Simulation summary

We ran MACE-MPA-0 (machine-learned potential) on Zr4GaSi (space group I422, no. 97) and found that its lowest optical phonon at the zone centre (negative if imaginary) is 89.69 cm⁻¹.
We ran MACE-MPA-0 (machine-learned potential) on Cs2Sn2Cl5I (space group Amm2, no. 38) ((001) plane strained biaxially by -1%) and found that its lowest optical phonon at the zone centre (negative if imaginary) is -58.32 cm⁻¹.
We ran r2SCAN on T′-lanthanum cuprate ((100) plane strained biaxially by -0.75%) and found that its lowest optical phonon at the zone centre (negative if imaginary) is 126.6 cm⁻¹.
We ran PBEsol on CaRuPtSi2 (space group I-4m2, no. 119) and found that its lowest optical phonon at the zone centre (negative if imaginary) is 144.9 cm⁻¹.
We ran MACE-MPA-0 (machine-learned potential) on AuBiO2 (space group C2/m, no. 12) and found that its lowest optical phonon at the zone centre (negative if imaginary) is 41.74 cm⁻¹.
We ran HSE06+D3(BJ) on SbSeCl (space group P21/m, no. 11) (fixed AsSeCl cell) and found that its lowest optical phonon at the zone centre (negative if imaginary) is 66.27 cm⁻¹.
When Mg2AgInSe4 (space group I-42m, no. 121) (at a pressure of 4 GPa) is calculated with PBEsol, the lowest optical phonon at the zone centre (negative if imaginary) is 22.18 cm⁻¹.
We ran HSE06 on SrCaAu2Ga2 (space group P-3m1) (+0.75% uniaxial strain along [1-100]) and found that its lowest optical phonon at the zone centre (negative if imaginary) is 58.19 cm⁻¹.
We ran MACE-MPA-0 (machine-learned potential) on TiRu2Pt2Al3 (space group P4mm) and found that its lowest optical phonon at the zone centre (negative if imaginary) is 62.50 cm⁻¹.
We ran PBEsol on Ga3AlBP5 (space group R3m, no. 160) (-1.5% uniaxial deformation along [11-20]) and found that its lowest optical phonon at the zone centre (negative if imaginary) is 59.25 cm⁻¹.
We ran vdW-DF-C09 on TiGe (space group P63/mmc, no. 194) and found that its lowest optical phonon at the zone centre (negative if imaginary) is 168.9 cm⁻¹.
We ran PBEsol on AgCoP (space group F-43m, no. 216) (fixed RhCoP cell) and found that its lowest optical phonon at the zone centre (negative if imaginary) is 239.3 cm⁻¹.
When fluorine (F) (space group R-3m, no. 166) (at a pressure of 4 GPa) is calculated with vdW-DF-cx, the lowest optical phonon at the zone centre (negative if imaginary) is 65.34 cm⁻¹.
We ran r2SCAN on Cu2SiS3 (space group Cmc21, no. 36) ((001) plane strained biaxially by -1%) and found that its lowest optical phonon at the zone centre (negative if imaginary) is 70.78 cm⁻¹.
We ran PBEsol on Al3BP3As (space group Pmm2, no. 25) and found that its lowest optical phonon at the zone centre (negative if imaginary) is 85.77 cm⁻¹.
We ran r2SCAN+D3(BJ) on ZrTaSeTe3 (space group P3m1) and found that its lowest optical phonon at the zone centre (negative if imaginary) is 23.73 cm⁻¹.